Simulation summary

CH3C(CH3)NH adsorbed on Mo(110) by RPBE//rev-vdW-DF2 (remark: the same calculation in rev-vdW-DF2 missed its lab check) -> adsorption energy (negative if bound) -0.82 eV, formation energy (against CH4(g), NH3(g) and H2(g)) 2.66 eV
an intermediate of the gas-phase ligand exchange BCl3 + BH3 → BHCl2 + BH2Cl, singlet, with both the old and the new bonds by ωB97X-D3(BJ) -> entropy at 298 K and 1 bar relative to the separated reactants -140.9 J/(mol K), B-B distance (additional bond between the two reactants) 2.02 Å, B-B Mayer bond order (additional bond between the two reactants) 0.20, total Hirshfeld charge on the first reactant's atoms 0.03 e
gaseous NbF4, name: niobium tetrafluoride by ωB97M-V//ωB97X-D3(BJ) (remark: not checked against measurements) -> vertical ionization energy 9.08 eV, adiabatic ionization energy 8.25 eV, adiabatic electron affinity 1.66 eV, anion vertical detachment energy 2.56 eV
the gas-phase reaction TaF3 → TaF2 + F by optB88-vdW//PBE0-D3(BJ) (remark: a ground state's spin is unsure) -> reaction enthalpy at 298 K 655.6 kJ/mol